DFT results

Formula; Symmetry; Theory; Frequency of the lowest Γ-point optical mode (negative values denote imaginary frequencies) [cm⁻¹]
ZrNbCN; P4/mmm; PET-MAD-S 1.6 (machine-learned potential); 169.2